Crystal; Space group; Case; Theory; Density of states within about 0.2 eV of the Fermi energy [states/eV per atom]; Spin polarization P close to the Fermi level [%]; Largest local spin magnetic moment μ_spin [Bohr magnetons]
IrNi3Pt3(10-11) surface; R-3; 11.0 Å film; r²SCAN; 1.048; -35.70; 1.034